Simulation summary

r²SCAN gives W on the Ru site at the Σ3 (111)[1-10] symmetric tilt grain boundary of CsCl-type RuAl (segregant areal density 6.49 nm^-2) a shortest W-Ru contact of 2.36 Å, a shortest W-Al contact of 2.68 Å, a Q_Bader of solute W of -0.08 e and a normal expansion relative to the clean grain boundary of 0.30 Å.